Calculated properties

Sr2AlSnS5 in #36 by r²SCAN -> volume per atom 23.9 Å^3/atom
Ba2MnHfSe5 in Cmc21 by r²SCAN+rVV10 shifted to the HSE06 gap -> calculated offset of the absorption onset above the band gap 0.35 eV, direct optical absorption onset E_onset at 10 μm⁻¹ 2.83 eV, direct optical absorption coefficient α at λ = 589 nm 1.1 per μm, theoretical maximum power conversion efficiency of a 0.5 μm thick solar cell from direct absorption 20.2 %